compound; case; functional; d_av(Pt–O_carboxyl) [Å]; mean platinum–amine nitrogen bond length [Å]; mean Pt–O(hydroxo) distance [Å]; mean Pt–O(water) bond distance [Å]; H-bond count with outer waters (solute as donor); number of H-bonds accepted from outer-shell waters
aqueous [Pt(C2H4NO2)(OH)3(H2O)] complex; "octahedral, singlet, ligand bound by 1 amine N and 1 carboxyl O; ligand, in any protonation state: glycinate"; B3LYP-D4/C-PCM with 12 explicit outer waters; 2.023; 2.057; 2.003; 2.066; 6; 7